Simulation summary

With rev-vdW-DF2 on r2SCAN+rVV10 geometries, we obtain for the reaction Si-C + H2S → Si-SH + H-C of one molecule with one Si-C bond in a-SiCN:H (39 at.% H, Si36N22C28H54) (at one 1.89 Å bond picked for a low transition state and for a low product, with the attacked Si bonded to 1 H, 1 N and 2 C, and the leaving C to 1 H and 3 Si at angles of 90°, 110° and 146° to the bond) (remark: not checked against measurements; the glass is a bond-switching model) an energy of the molecule beside the bond before it reacts (relative to the free gas and the empty glass) of -0.47 eV. Calculations on interstitial H near the interface of amorphous HfO2 on amorphous InGaZn4O7 (2.7 Å into the amorphous HfO2 from interface 1, bonded to 1 O at charge +1, bonded to 1 Ga + 1 Zn at charge -1) with r2SCAN (remark: one site in one model; its depth differs with its charge; the same calculation in HSE06 missed its lab check) yield an effective correlation energy U (charge 0) of -4.19 eV. With HSE06 ΔSCF on r2SCAN+rVV10 geometries, we obtain for an Al atom (bonded to 3 C) of gaseous triisobutylaluminium (Al(iBu)3) (isolated-molecule calculation) (remark: its lab check passed, but lacked some of these elements) a core-level Al 2p3/2 binding-energy shift (relative to Al bonded to 3 Cl in gaseous AlCl3) of -3.99 eV. Calculations on an isolated pair of neutral Cl and Co atoms (lowest electronic state found, the interaction energy over the bare nuclei's repulsion) with scalar-relativistic r2SCAN (remark: not checked against measurements; r2SCAN's free Co atom has a configuration that isn't the lowest in CCSD(T)) yield a screening function (0.8 Å apart) of 0.0188, a screening function (0.9 Å apart) of 0.0125, a screening function (1 Å apart) of 0.00867, a screening function (1.1 Å apart) of 0.00589, a screening function (1.2 Å apart) of 0.00389 and a screening function (1.3 Å apart) of 0.00241. Calculations on an F atom (bonded to C, and to Al of the surface) of intact adsorbed octafluorocyclobutane on bare α-Al2O3(0001) (coverage 0.73 per nm²) with r2SCAN ΔSCF on r2SCAN+rVV10 geometries (remark: its lab check passed, but had no case like this; less sure, as electrons probably drifted into a level that the hole pulls down) yield a core-level F 1s binding energy (from the vacuum level of the adsorbate-free surface, calibrated to one measured line) of 694.94 eV. Calculations on a C interstitial paired with an O interstitial in diamond cubic Si (charge +1, spin 1/2, about Cs symmetry, nucleus: C with 3 Si at 1.79 to 1.82 Å, part of the defect and with the most spin) with r2SCAN on HSE06 geometries (remark: sensitive to the k-mesh; rough, as it's sensitive to the k-mesh; in a test radical the isotropic part was over 25% off the all-electron value) yield an isotropic ¹³C hyperfine coupling a of 87.5 MHz and an axial ¹³C hyperfine coupling b (A∥ = a + 2b) of 46.8 MHz. Calculations on acac adsorbed on Ru/Si-terminated CsCl-type RuSi(110) (acac: acetylacetonate) with rev-vdW-DF2 (remark: this method missed its lab check) yield a formation energy (against CH4(g), H2O(g) and H2(g)) of 4.53 eV. Calculations on the initial uptake of MoCl5 after the inhibitor (tert-butyl)(dimethylamino)dimethylsilane (100 Pa; a layer with a one-molecule gap in each cell wherever it stays) on bare TiN(100) against amorphous SiO2 terminated by 4.1 OH per nm² (at 10 Pa precursor) with transition-state theory on optB88-vdW//r2SCAN+rVV10 (no better than guessing on published processes) (remark: r2SCAN+rVV10 missed its lab check on sticking probabilities; first steps on ideal surfaces, not a film's selectivity; one patch of a glass that a learned potential made; the slab has a lower form; this approach missed its lab check on selectivity) yield a log10 of the uptake rate on TiN(100) over that on SiO2 (250 °C) of 4.1. Calculations on V_O defect in amorphous InGaZnO4 (avg. over sites) with HSE06 (remark: a learned potential made the glass; not checked against measurements) yield a lowest single-hop barrier (charge +2, the vacancy moves) of 0.65 eV. With PBE0-D3(BJ)//ωB97X-D3(BJ), we obtain for the electron-induced dipolar dissociation of gaseous RuO2Br into Br⁻ and RuO2⁺ (remark: not checked against measurements) a thermochemical threshold energy at 0 K of 9.51 eV. With B2GP-PLYP-D3(BJ)//ωB97X-D3(BJ), we obtain for the dissociative (e,2e) ionization of gas-phase HfCl3(NH3) to NH3⁺ and neutral HfCl3 (remark: not checked against measurements) a thermochemical threshold energy at 0 K of 11.07 eV. Calculations on the mean line of the regular Zn atoms inside the ZnO in a stack of a-Al2O3 on ZnO(11-20) with PBEsol ΔSCF on HSE06 geometries (remark: one small model of the interface) yield a core-level Zn 2p3/2 binding energy (from the valence band maximum of ZnO, calibrated to one measured line) of 1019.96 eV.